DFT results

amorphous mixed oxide of indium, gallium and zinc in the atomic proportions 2:2:1, O atom (bonded to 2 In and 1 Ga; 3.27 Å from the defect) at interstitial H (charge +1; as a hydroxyl; nearest metals Zn at 2.5 Å, Zn at 2.6 Å, Ga at 2.7 Å, In at 2.7 Å and In at 2.9 Å) by HSE06 on r2SCAN geometries (remark: such values missed their lab check; a learned potential made the glass) => quadrupole coupling C_Q of ¹⁷O 4.20 MHz
GaAl7N8 (Cm, monoclinic), Be replacing Ga (Be_Ga), ordered phase of the alloy by DD-RSH-CAM (remark: this method missed its lab check) => transition level above valence band (0/-1) 1.75 eV, transition level below conduction band (0/-1) 4.24 eV
gaseous LaH2(NH2), name: amidodihydridolanthanum by ωB97M-V without VV10//ωB97X-D3(BJ) => dipole moment 3.54 D
α-cristobalite SiO2(101) with 4.9 Si-H per nm², etch step (*O)3SiH + HF(g) + HF(g) → (*O)3SiF + HF(g) + H2(g) (HF replacing H, with a second HF as the proton's relay), supercell cross-section 1.63 nm² by r2SCAN+rVV10 (remark: not checked against measurements) => co-adsorption energy of both molecules before reaction (negative if bound) -0.78 eV, reaction energy (from the separated reactants to the separated products) -1.50 eV, reaction energy (from the separated reactants to the adsorbed products, before desorption) -1.84 eV, desorption energy of both gaseous products 0.33 eV
Mo (Im-3m), solute In on the (110) surface, unreconstructed, with the step along [1-11], on the vicinal (5 4 -1) surface with terraces 11.5 Å wide, one In per 8.1 Å of step, with In in place of a top-layer Mo atom in the terrace's middle by GGA-PBEsol (remark: converged only to about 0.04 eV) => change in the work function from the clean surface's -0.01 eV
molecular O2 interstitial defect in a-InGaZnO4 cooled at a rate of 3 K ps⁻¹, site next to a void, relaxing at q = 0 to triplet O2 with no O–metal bonds by HISS (remark: a learned potential made the glass; not checked against measurements, and a related check on crystals missed; one site in one model) => transition level below conduction band (0/-2) 0.87 eV, transition level below conduction band (0/-1) 1.02 eV, transition level below conduction band (-1/-2) 0.72 eV
3C-SiC (F-43m), B on Si's site next to B on Si's site, in its lowest form at each charge by r²SCAN (remark: not checked against measurements) => lowest principal value of the elastic dipole (positive if it expands the crystal) (charge 0) -19.0 eV, middle principal value of the elastic dipole (positive if it expands the crystal) (charge 0) -16.1 eV, highest principal value of the elastic dipole (positive if it expands the crystal) (charge 0) -6.2 eV
interstitial H in amorphous In-Zn oxide (In:Zn = 1:3), mean over samples by HSE06 (relaxed in HSE06) + transition-state theory with r2SCAN prefactors (remark: a learned potential made the glass; the activation energy is too high, to judge by measurements) => log10 of the defect's diffusivity in cm²/s (charge +1, at 100 °C) -18.9, log10 of the defect's diffusivity in cm²/s (charge +1, at 200 °C) -15.1, log10 of the defect's diffusivity in cm²/s (charge +1, at 300 °C) -12.7, log10 of the defect's diffusivity in cm²/s (charge +1, at 400 °C) -11.0
gas-phase dissociative ionization e⁻ + Hdmpd → (CH3)2CCHCCH2⁺ + CH3 + 2 e⁻, parent molecule: 2,4-dimethyl-1,3-pentadiene by CCSD(T)//ωB97X-D3(BJ) => thermochemical threshold energy at 0 K 10.41 eV
the aqueous reaction H2O + Ge(OH)3(OGeF(OH)2) → GeF(OH)3 + Ge(OH)4, undissociated molecules at 1 mol/L in pure water, no explicit solvent by DLPNO-CCSD(T)/CBS//B3LYP-D4 plus ωB97M-V/SMD solvation (remark: checked against only a few measurements) => Gibbs energy of reaction at 25 °C -7.2 kJ/mol
Ir(111)-(2×2) with 0.25 ML of O in fcc sites, B atom (bonded to O and 3 Ir of the surface) of reacted BH3 (split into B (on Ir and O), 2 × H (on Ir) and OH (with O from the slab, with no bond to the surface)), adsorbate coverage of 0.98 per nm² by PBEsol ΔSCF on r2SCAN+rVV10 geometries (remark: its lab check passed, but had no case like this; other products may be lower) => core-level B 1s binding energy (from the Fermi level, calibrated to one measured line) 190.03 eV
AlN(10-10) surface carrying 8.6 adsorbed chlorine atoms per nm², with no adsorbates beforehand, 0.93 nm^2 surface supercell by r2SCAN+rVV10 (remark: a rebuilt layer, which a real surface needn't reach) => mean Bader charge before the modification (surface N bonded to 1 Cl of the added atoms) -2.42 e, mean Bader charge after the modification (surface N bonded to 1 Cl of the added atoms) -0.85 e, mean length of the intact back bonds to Al before the modification (surface N bonded to 1 Cl of the added atoms) 1.804 Å, mean length of the intact back bonds to Al after the modification (surface N bonded to 1 Cl of the added atoms) 1.903 Å